DFT results

C5H12ClN (space group P2_1/c, No. 14) by r2SCAN+rVV10 -> energy spacing of the two uppermost valence bands 0.00 eV
Hf2FePdBi2 intermetallic (space group I-42d, No. 122) by r²SCAN -> energy spacing of the two uppermost valence bands 0.00 eV
ordered Sr0.5Ca0.5Te (space group P6_3/mmc, No. 194) by r2SCAN+rVV10 -> energy spacing of the two uppermost valence bands 0.14 eV
HfCuKSe2S (space group Cmcm, No. 63) by r²SCAN -> energy spacing of the two uppermost valence bands 0.32 eV
Tl2AgF7 (space group Cmmm) by r²SCAN -> energy spacing of the two uppermost valence bands 0.00 eV
HfIn2I4Br2 (space group C2/m, No. 12) by r2SCAN+rVV10 -> energy spacing of the two uppermost valence bands 0.24 eV
uranyl metavanadate (space group Pnma, No. 62) by r²SCAN -> energy spacing of the two uppermost valence bands 0.00 eV
ordered ZnSnSb0.5P1.5 (space group C2, No. 5) by r2SCAN+rVV10 -> energy spacing of the two uppermost valence bands 0.04 eV
α-boron suboxide by r²SCAN -> energy spacing of the two uppermost valence bands 1.04 eV
ErY3S6 (space group R-3) by r2SCAN+rVV10 -> energy spacing of the two uppermost valence bands 0.00 eV
LiSH·H2O (space group C2/m, No. 12) by r2SCAN+rVV10 -> energy spacing of the two uppermost valence bands 0.00 eV
Cs2SiTeSeS (space group C2/m, No. 12) by r2SCAN+rVV10 -> energy spacing of the two uppermost valence bands 0.13 eV